Computed values

compound  space group  case  method  remark  result
V8Mo4Cr  C2/m  (110) surface, 7.6 Å film  DFT (PBEsol)  -  DOS within ~0.2 eV of EF 1.222 states/eV per atom
Y4ScAg5 intermetallic  #123  -  DFT-LDA  -  DOS within ~0.2 eV of EF 0.691 states/eV per atom
lanthanum cobalt nitride (La6Co2N)  #12  -  BEEF-vdW  -  DOS within ~0.2 eV of EF 1.001 states/eV per atom
MgTi2Ir2 intermetallic  #127  (101) facet, 10.9 Å slab  BEEF-vdW  -  DOS within ~0.2 eV of EF 0.786 states/eV per atom
CaYPt4Sn2 intermetallic  #187  -  HISS  -  DOS within ~0.2 eV of EF 0.387 states/eV per atom
Ni2Sn3  -  (0001) film, about 12 Å thick, with In for the outermost Sn  hybrid DFT (HSE06)  doubtful  DOS within ~0.2 eV of EF 0.360 states/eV per atom
CoPt2Pd  R-3m  (11-20) surface, 4.1 Å film  WC  -  DOS within ~0.2 eV of EF 1.522 states/eV per atom; spin polarization near EF -61.77 %; largest on-site spin moment 2.180 μB
CuAl11 intermetallic  #12  (100) facet, 7.2 Å slab  N12  -  DOS within ~0.2 eV of EF 0.443 states/eV per atom
PtPd3Ni4  I4/mmm  -  optB86b-vdW+SOC  -  DOS within ~0.2 eV of EF 1.639 states/eV per atom; largest on-site spin moment 0.720 μB; largest single-atom μ_orb (magnitude) 0.114 μB
FePt2Zn intermetallic  #123  (110) facet, 9.8 Å slab  DFT (PBEsol)  -  DOS within ~0.2 eV of EF 0.680 states/eV per atom; spin polarization near EF -44.90 %; largest on-site spin moment 3.138 μB
CaCuBi intermetallic  #129  -  DFT (r2SCAN)  -  DOS within ~0.2 eV of EF 0.102 states/eV per atom; Hill shear modulus 25.98 GPa; Young's modulus E in the Hill approximation 66.39 GPa; single-crystal elastic constant C11 92.84 GPa; single-crystal elastic constant C12 20.98 GPa; single-crystal elastic constant C13 34.87 GPa
TiAuCuIn intermetallic  #216  -  vdW-DF2  -  DOS within ~0.2 eV of EF 0.583 states/eV per atom; average band velocity magnitude at EF 3.571 10⁵ m/s
MgLa2Ga2 intermetallic  -  (100) thin film, around 8 Å in thickness, indices relative to the ordered structure's axes  DFT (PBEsol)  -  DOS within ~0.2 eV of EF 0.901 states/eV per atom
ZrInSn intermetallic  #63  (001) facet, 6.2 Å slab  v2-sregTM  -  DOS within ~0.2 eV of EF 0.710 states/eV per atom
La3RhAg2In3  P-62m  (10-10) surface, 6.5 Å film  r2SCAN+SOC  doubtful  DOS within ~0.2 eV of EF 0.826 states/eV per atom
Co5Ni  P-62m  (10-10) surface, 7.4 Å film  DFT (PBEsol)  -  DOS within ~0.2 eV of EF 1.150 states/eV per atom; largest on-site spin moment 1.916 μB
Sr2Ni3 intermetallic  #164  (10-10) facet, 7.0 Å slab  TM  -  DOS within ~0.2 eV of EF 1.029 states/eV per atom; spin polarization near EF -43.90 %; largest on-site spin moment 0.528 μB
gadolinium silicide (GdSi)  -  (010) thin film, approximately 8 Å thick, with Zr on the outermost Gd sites  DFT (PBEsol)  -  DOS within ~0.2 eV of EF 0.627 states/eV per atom; spin polarization near EF -6.21 %; largest on-site spin moment 7.026 μB
Ti3In intermetallic  -  (10-10) thin film, approximately 10 Å thick  DFT (r2SCAN)  doubtful: the cells may differ in a second way, such as a distortion that only some of them made, so their differences needn't come from the stated change  DOS within ~0.2 eV of EF 1.329 states/eV per atom
titanium aluminum vanadium carbide (TiAlV2C4)  #12  (010) facet, 5.9 Å slab  HSEsol  -  DOS within ~0.2 eV of EF 0.281 states/eV per atom
Ti2PtNiAl2 intermetallic  #187  (11-20) facet, 4.3 Å slab  DFT (PBEsol)  -  DOS within ~0.2 eV of EF 1.162 states/eV per atom
TaCu2Al intermetallic  #123  (110) facet, 8.1 Å slab  TM  doubtful  DOS within ~0.2 eV of EF 0.562 states/eV per atom
Ag3Al intermetallic  #166  (11-20) facet, 7.2 Å slab  DFT (PBEsol)  -  DOS within ~0.2 eV of EF 0.254 states/eV per atom
yttrium bismuth telluride (Y2BiTe)  #166  (11-20) facet, 10.9 Å slab  AM05  -  DOS within ~0.2 eV of EF 0.517 states/eV per atom